ZrSiC2 in P3m1, P3m1 order with 38% unlike pairs
functional: LDA
remark: doubtful: it includes the strain energy of another functional's geometry
ΔE relative to the P63mc configuration: -38.88 meV/atom